Simulation summary

LiY3MgAs4 (#10), (10-2) facet
functional: r2SCAN+rVV10
surface energy σ: 0.90 J/m2

cristobalite-type BPO4 (#82)
functional: HSE06
computed minimum vertical gap between the valence and conduction bands: 9.76 eV

Si2ON2 (Imm2), (010) surface
functional: r2SCAN
surface energy σ: 2.33 J/m2

Ta2W3Si10 (#12), (11-2) facet
functional: r2SCAN
surface energy σ: 1.99 J/m2

calcite-type AlBO3 (#167)
functional: r2SCAN
mass per unit volume: 3.60 g/cm³
ΔE vs. competing phases: 2 meV per atom
atomisation energy per atom: 6.62 eV/atom

NbP2 (C2/m)
functional: Meep, on r2SCAN
polarization extinction ratio (PER) of the wire grid at 365 nm: 50.5 dB
TM transmittance of the wire-grid polarizer at 365 nm: 58 %

Mo3Ir (Pm-3n)
functional: r2SCAN
magnetic moment per atom: 0.00 μB/atom

ordered Hg0.5Zn0.5GeP2 (#82), temperature: 300
functional: Boltzmann equation in PET-MAD, on a structure that the potential relaxed and DFT didn't
off-diagonal share of the lattice thermal conductivity at room temperature in an MLIP-based BTE calculation: 0.75 %
four-phonon scattering rate normalized to the total rate for heat-carrying phonons at room temperature (BTE with MLP force constants): 11.0 %
phonon MFP at 50% of cumulative κ_L at room temperature from the Boltzmann transport equation with an MLIP: 196.3 nm
lattice thermal conductivity along the a axis at room temperature from the Boltzmann transport equation with a machine learning interatomic potential: 10.10 W/(m K)
lattice thermal conductivity along the b axis at room temperature from the Boltzmann transport equation with a machine-learning potential: 10.10 W/(m K)
lattice thermal conductivity along the c axis at room temperature (BTE, MLIP): 8.91 W/(m K)

Sc3P2S (#71)
functional: PBEsol
electron-phonon resistivity at 300 K: 13.3 micro-ohm cm

WSiP3 (#194)
functional: rev-vdW-DF2
formation energy per atom: -0.29 eV/atom

CsFeAlH6 (#164), (10-10) facet, spin polarization neglected
functional: r2SCAN+rVV10
ionization potential (IP): 3.13 eV

CsCuGeTe3 (C2221)
functional: r2SCAN+rVV10
mean atomic volume: 34.2 A^3/atom

FeOsO4 (#109)
functional: r2SCAN+U
K_0: 230 GPa

ordered Cs0.5Na0.5VSi2O6 (#12), temperature: 300
functional: HSE06
remark: without scattering by spins
maximum directional lattice thermal conductivity κ_lat at room temperature (BTE with HSE06 force constants): 15.51 W/(m K)
isotropic average of κ_l at room temperature in the absence of isotopic disorder (HSE06 Boltzmann transport calculation): 10.54 W/(m K)
aa component of the lattice thermal conductivity tensor at room temperature (phonon Boltzmann equation, DFT-HSE06): 15.50 W/(m K)
HSE06-BTE κ_l ∥ b at room temperature: 14.40 W/(m K)
κ_L,c (300 K, BTE, HSE06): 2.07 W/(m K)

ZrTa2B6 (P6/mmm), (11-26) surface
functional: r2SCAN
surface energy σ: 2.22 J/m2

Ba6Ni5O15 (R32)
functional: r2SCAN+U
remark: the magnetic order is undecided
magnetic moment per atom: 0.08 μB/atom

ordered Ta0.5Nb0.5N (#194)
functional: r2SCAN
K_0: 346 GPa

HgNbHSe2 (#187)
functional: HSE06
computed minimum vertical gap between the valence and conduction bands: 1.36 eV

Th2PN2H (#63)
functional: r2SCAN+D4
mass per unit volume: 8.54 g/cm³
ΔE vs. competing phases: 62 meV per atom

calcite-type GaBO3
functional: r2SCAN
K_0: 215 GPa

AgTe2 (#164)
functional: r2SCAN+rVV10
mass per unit volume: 7.66 g/cm³
ΔE vs. competing phases: 57 meV per atom
atomisation energy per atom: 2.71 eV/atom
N(E_F): 0.47 per eV per atom

CuBeO2 (#131), temperature: 300, grain: 20
functional: r2SCAN+U
four-phonon contribution to the total scattering rate of heat-carrying phonons at room temperature (BTE, r2SCAN+U): 4.3 %
phonon mean free path at 50% cumulative lattice thermal conductivity at room temperature (BTE, r2SCAN+U): 64.1 nm

orthorhombic CaMnO3
functional: r2SCANh
mean atomic volume: 10.2 A^3/atom

Lu2O2Te (#164), (01-12) facet
functional: r2SCAN
surface energy σ: 0.68 J/m2

η-AlF3
functional: HSE06
computed minimum vertical gap between the valence and conduction bands: 10.77 eV
lab value: AlF3 (R-3c): band gap = 11.0 eV (approximate value)

ScNb13N (P4/mmm), (110) surface
functional: r2SCAN
WF: 4.42 eV

Ba3Al4O9 (#163)
functional: PBEsol
mean atomic volume: 17.0 A^3/atom

PdPtS2 (#47)
functional: HSE06
computed energy band gap: 0.99 eV

YAlB4 (#55)
functional: r2SCAN+rVV10
formation energy per atom: -0.55 eV/atom

AgMg2AlSe4 (#121)
functional: r2SCAN+rVV10
formation energy per atom: -1.08 eV/atom

Ta2VRe2 (P4/mmm)
functional: the Boltzmann equation for a metal (r2SCAN, scaled by Ziman's formula, with PBEsol's spin-orbit correction)
phonon-limited resistivity at 77 K from the Ziman formula (r2SCAN, including any spin-orbit correction): 0.68 micro-ohm cm

IrGaSi (Aea2), temperature: 900, bands: hse06, carriers: electrons, doping: 19
functional: AMSET without the carriers' screening of phonons (r2SCAN's bands fitted to HSE06's, with spin-orbit coupling)
AMSET thermopower at n = 10¹⁹ cm⁻³ and T = 900 K: -484 μV K⁻¹
n-type PF_max at 900 K calculated with AMSET: 24.1 μW/(cm K²)
maximum n-type power factor along the best axis at 900 K (AMSET): 34.0 μW/(cm K²)
best-to-worst-axis S²σ ratio at 900 K from AMSET, at the electron concentration that maximizes the best-axis S²σ: 4.1
peak dimensionless figure of merit for electron carriers at 900 K with an assumed phonon thermal conductivity κ_ph: 1.27